Th2Ir4Ga3 [Cmce] was studied in r2SCAN meta-GGA, where its shear modulus equals 61 GPa and its Young modulus equals 164 GPa.
Within r2SCAN meta-GGA, Fe3Al [Fm-3m] is found to have a cell volume per atom of 12 Å^3/atom.
Mg2GeSiN4 [Pmn21] was studied in r2SCAN+rVV10, where its cell volume per atom equals 11 Å^3/atom.
Within PBE0, Ba15CaO4F24 [Cm] is found to have a theoretical density of 4.69 g/cm³ and a decomposition energy ΔEd (compound minus competing phases) of 37 meV per atom.
Sn2GeSi [I-42d] was studied in HSEsol, where its net magnetization equals 0.0 μ_B/atom.
Within r2SCAN meta-GGA, FeCoGa4 [I4/mmm] is found to have a bulk modulus B of 110 GPa.
Within DD-RSH-CAM with spin-orbit coupling, La3SbS6 [Cmc21] is found to have a calculated bandgap difference (lowest direct − fundamental, DD-RSH-CAM) of 0.15 eV.
Within r2SCAN meta-GGA, the (1 1 0) K4SnO4 surface [P-1] (remark: perhaps lowered by a distortion) is found to have a specific surface energy of 0.4 J/m².
When Bi2O3 (β, tetragonal, P-421c) is measured, the band gap is 2.58 eV. Within HSE06 hybrid DFT, ε-Bi2O3 is found to have a calculated Eg^dir of 3.27 eV.
the (21-30) LaVGe3 surface [P63/mmc] was studied in DFT (PBEsol), where its specific surface energy equals 1.3 J/m².
Within r2SCAN meta-GGA, the (1 1 1) RuO2 surface [Pa-3] is found to have a F adsorption energy (r2SCAN) of 0.108 eV.
Within r2SCAN meta-GGA, LiMgVO4 [Cmcm] is found to have a theoretical density of 3.24 g/cm³, a decomposition energy ΔEd (compound minus competing phases) of -5 meV per atom and an E_coh per atom of 5.50 eV/atom.